Compound	Symmetry	System	Method	Remark	Result
beta-silicon carbide	-	Si-site Mn, q = +1, 2 unpaired spins, without phonon-carrier scattering	PBEsol (partly with r²SCAN force constants) + T-matrix and Boltzmann transport	the same calculation in r2SCAN missed its lab check on dopants that give free carriers; the defect's scattering is probably a little low; leaves out scattering by the defect's spin or reorientation; may not be converged in the phonon mesh; from a small supercell, whose images affect the defect strongly	number density of defects degrading the 300 K lattice thermal conductivity by 10% 6.6e+18 cm⁻³; number density of defects degrading the 300 K lattice thermal conductivity by 50% 1.3e+20 cm⁻³
carbon	Fd-3m	substitutional Y atom, zero net charge, N↑ − N↓ = 1	PBEsol (partly with r²SCAN force constants) + T-matrix and Boltzmann transport	the same calculation in r2SCAN missed its lab check; leaves out scattering by the defect's spin or reorientation; from a small supercell, whose images affect the defect strongly; rough, as an atom is too loosely held to be harmonic; rough, as its distortion may be an artifact of one k-point	number density of defects degrading the 300 K lattice thermal conductivity by 10% 9.6e+17 cm⁻³; number density of defects degrading the 300 K lattice thermal conductivity by 50% 1.2e+19 cm⁻³
zinc-blende boron arsenide	-	B-site Sb, defect charge +2, carrier-phonon scattering not included	r²SCAN + T-matrix and Boltzmann transport	this method missed its lab check on dopants that give free carriers	number density of defects degrading the 300 K lattice thermal conductivity by 10% 4.8e+17 cm⁻³; number density of defects degrading the 300 K lattice thermal conductivity by 50% 5.4e+18 cm⁻³
bixbyite indium oxide	-	O-site C, q = +4, C displaced from the lattice site on relaxation, similar to a vacancy–interstitial complex, without phonon–carrier scattering	HSE06 (partly with r²SCAN force constants) + T-matrix and Boltzmann transport	the same calculation in r2SCAN missed its lab check on dopants that give free carriers; the defect's scattering is probably a little low; the change in the bonds probably reaches beyond the atoms calculated; rough, as an atom is too loosely held to be harmonic	number density of defects degrading the 300 K lattice thermal conductivity by 10% 1.7e+19 cm⁻³; number density of defects degrading the 300 K lattice thermal conductivity by 50% 2.9e+20 cm⁻³
zinc-blende GeSi	F-43m	Si-site Ta, ordered model, q = +1, Ta relaxed off-site, interstitial–vacancy-like geometry, without phonon–carrier scattering	HSE06 (partly with r²SCAN force constants) + T-matrix and Boltzmann transport	the same calculation in r2SCAN missed its lab check on dopants that give free carriers; from a small supercell, whose images affect the defect strongly; the real, disordered material conducts heat much less well	number density of defects degrading the 300 K lattice thermal conductivity by 10% 1e+18 cm⁻³; number density of defects degrading the 300 K lattice thermal conductivity by 50% 1.5e+19 cm⁻³
indium gallium zinc oxide	R3m	In-site Fe, ordered structure, charge state +2, 3 unpaired electrons, phonon-carrier scattering neglected, directionally averaged	r²SCAN + T-matrix and Boltzmann transport	this method missed its lab check on dopants that give free carriers; the defect's scattering is probably a little low; leaves out scattering by the defect's spin or reorientation; the change in the bonds probably reaches beyond the atoms calculated; the real, disordered material conducts heat much less well	number density of defects degrading the 300 K lattice thermal conductivity by 10% 4e+19 cm⁻³; number density of defects degrading the 300 K lattice thermal conductivity by 50% 7.6e+20 cm⁻³
c-boron nitride	-	Mg in an interstitial position, defect charge +2, carrier-phonon scattering not included	r²SCAN + T-matrix and Boltzmann transport	this method missed its lab check on dopants that give free carriers; the defect's scattering is probably a little low	number density of defects degrading the 300 K lattice thermal conductivity by 10% 2.7e+18 cm⁻³; number density of defects degrading the 300 K lattice thermal conductivity by 50% 4.3e+19 cm⁻³
monoclinic hafnium oxide	-	Hf-site Be, Be shifted off its lattice site (interstitial-like, adjacent vacancy), net defect charge -2, no phonon scattering by carriers, direction-averaged	HSE06 (partly with r²SCAN force constants) + T-matrix and Boltzmann transport	the same calculation in r2SCAN missed its lab check on dopants that give free carriers; the defect's scattering is probably a little low; the host's anharmonic force constants fit less well than usual	number density of defects degrading the 300 K lattice thermal conductivity by 10% 3.1e+19 cm⁻³; number density of defects degrading the 300 K lattice thermal conductivity by 50% 4.3e+20 cm⁻³
beta-gallium oxide	C2/m	Ga-site Cr, octahedral Ga site, neutral, 3 unpaired electrons, averaged over directions	PBEsol (partly with r²SCAN force constants) + T-matrix and Boltzmann transport	the same calculation in r2SCAN missed its lab check; leaves out scattering by the defect's spin or reorientation	number density of defects degrading the 300 K lattice thermal conductivity by 10% 4.8e+20 cm⁻³
α-alumina	-	C in an interstitial position, q = +4, w/o free-carrier scattering, directional avg.	PBEsol (partly with r²SCAN force constants) + T-matrix and Boltzmann transport	the same calculation in r2SCAN missed its lab check on dopants that give free carriers; the defect's scattering is probably a little low	number density of defects degrading the 300 K lattice thermal conductivity by 10% 2.7e+19 cm⁻³; number density of defects degrading the 300 K lattice thermal conductivity by 50% 5.2e+20 cm⁻³
wurtzite aluminum nitride	P6<sub>3</sub>mc	N-site Br, q = +2, w/o free-carrier scattering, directional avg.	HSE06 (partly with r²SCAN force constants) + T-matrix and Boltzmann transport	the same calculation in r2SCAN missed its lab check on dopants that give free carriers; the defect's scattering is probably a little low	number density of defects degrading the 300 K lattice thermal conductivity by 10% 2.7e+18 cm⁻³; number density of defects degrading the 300 K lattice thermal conductivity by 50% 4.6e+19 cm⁻³
diamond-cubic germanium	Fd-3m	substitutional Pt atom, neutral charge state	PBEsol (partly with r²SCAN force constants) + T-matrix and Boltzmann transport	the same calculation in r2SCAN missed its lab check; rough, as its electronic state depends on the k-points; the host's gap nearly or wholly closes in this functional; rough, as an atom is too loosely held to be harmonic; the force constants are rough	number density of defects degrading the 300 K lattice thermal conductivity by 10% 6.4e+17 cm⁻³; number density of defects degrading the 300 K lattice thermal conductivity by 50% 2.3e+19 cm⁻³